Computed values

When F incorporated on the S sublattice (FS) in tetragonal HgAg2SiS4 (I-42m, #121) is calculated with HSE06, the charge-state transition level (+/-) referenced to the VBM is 1.29 eV and the charge-state transition level (+/-) under the CBM is 0.24 eV. We ran r2SCAN on the tetragonal TlPd5As (101) surface (P4/mmm, #123) (outermost layer Pd, subsurface Pd and Pd) and found that its E_vac − EF is 4.38 eV.